Computed values

paratellurite (TeO₂), substitutional fluorine on the oxygen site by r2SCAN with HSE06 band edges → transition level above valence band (+1/-1) 2.83 eV, transition level below conduction band (+1/-1) 1.33 eV
Zn2SeS in P3m1, interstitial S by HSE06 → transition level above valence band (+1/0) 0.24 eV, transition level below conduction band (+1/0) 2.41 eV, transition level above valence band (0/-2) 2.42 eV, transition level below conduction band (0/-2) 0.24 eV
monoclinic Mg₆SeS₅ in C2/m, No. 12, selenium monovacancy by r2SCAN with HSE06 band edges → transition level above valence band (+2/+1) 2.22 eV, transition level below conduction band (+2/+1) 1.32 eV, transition level above valence band (+1/0) 2.60 eV, transition level below conduction band (+1/0) 0.93 eV
CrVO4-type InPO₄, substitutional neodymium on the indium site by r2SCAN with HSE06 band edges (remark: 4f levels left out) → transition level above valence band (+1/0) 0.85 eV, transition level below conduction band (+1/0) 3.61 eV
orthorhombic AuK₂P in Cmcm, No. 63, substitutional thulium on the gold site by HSE06 (remark: 4f levels left out) → transition level above valence band (+2/+1) 0.11 eV, transition level below conduction band (+2/+1) 1.38 eV, transition level above valence band (+1/0) 0.74 eV, transition level below conduction band (+1/0) 0.75 eV
triclinic V₈BaO₂₁ in P1̄, No. 2, substitutional nickel on the vanadium site, 2i site at (0.46, 0.18, 0.08) by HSE06 (remark: further charges may be stable) → transition level above valence band (+3/+2) 1.12 eV, transition level below conduction band (+3/+2) 1.30 eV, transition level above valence band (+2/+1) 1.30 eV, transition level below conduction band (+2/+1) 1.11 eV, transition level above valence band (+1/-1) 1.45 eV, transition level below conduction band (+1/-1) 0.96 eV
orthorhombic AlTbSr₂Se₅ in Cmc2₁, No. 36, substitutional zirconium on the terbium site by r2SCAN+rVV10 with HSE06 band edges (remark: further charges may be stable; 4f levels left out) → transition level above valence band (+1/0) 1.76 eV, transition level below conduction band (+1/0) 0.70 eV
orthorhombic SnZrS₃ in Pnma, No. 62, sulfur monovacancy, 4c site (0.27, 0.25, 0.22) by DD-RSH-CAM (remark: further charges may be stable) → transition level above valence band (+2/+1) 1.01 eV, transition level below conduction band (+2/+1) 0.64 eV, transition level above valence band (+1/0) 1.15 eV, transition level below conduction band (+1/0) 0.49 eV
β-Ga₂O₃ in C2/m, No. 12, gallium–sulfur complex (Gaᵢ–S(O)) by PBE0 (remark: S_O–Ga_i(+7) may not be converged; S_O–Ga_i(+5) may not be converged) → transition level above valence band (+7/+5) 0.80 eV
tetragonal TiHf₃O₈ in I4̄2m, No. 121, substitutional nickel on the hafnium site, crystallographic site 4d, (x, y, z) = (0, 0.5, 0.25) by r2SCAN with HSE06 band edges → transition level above valence band (-2/-3) 4.61 eV, transition level below conduction band (-2/-3) 0.54 eV, transition level above valence band (-3/-4) 5.12 eV, transition level below conduction band (-3/-4) 0.04 eV
baddeleyite (ZrO₂), silicon–gallium complex (Si(Zr)–Ga(Zr)) by PBE0 → transition level above valence band (0/-1) 1.41 eV
Mg3HgTe4 in P-43m, Li on Mg's site by r2SCAN+rVV10 with HSE06 band edges → transition level above valence band (+1/0) 0.30 eV, transition level below conduction band (+1/0) 1.68 eV, transition level above valence band (0/-1) 0.37 eV, transition level below conduction band (0/-1) 1.61 eV